DFT results

Compound & Case & Theory & Remark & Initial-state O 1s binding energy relative to the average for oxygen in the defect-free film [eV] & Initial-state contribution to the O 1s binding energy shift, referenced to the same atom with no defect present [eV] \\
\hline
amorphous InGaZnO4 (cooled at 270 K/ps) & O atom (bonded to 2 Ga and 1 Zn; 2.95 Å from the defect) at an O vacancy holding two H (charge 0; as two H on metals; the missing O was bonded to 2 Ga and 1 Zn; nearest metals Zn at 1.8 Å, Ga at 2.0 Å, Ga at 2.2 Å, In at 3.6 Å and Zn at 3.7 Å) & DFT (r2SCAN) & not checked against measurements; a learned potential made the glass; includes a lasting rearrangement of the glass; with the core hole its sign may differ & 0.03 & 0.50 \\